Calculated properties

At the r2SCAN level, Sc-site Cd (Cd(Sc)) (site 1 of 2) in MgSc2SnN4 in Pmm2 (substituted fraction x = 1/8) shows an a-axis length of 3.646 Å, a b-axis lattice constant of 4.530 Å, a c-axis lattice parameter of 6.500 Å, an avg. dopant–NN distance (5 neighbors) of 2.278 Å and a ΔV/V (per-atom volumes) of 0.946 %.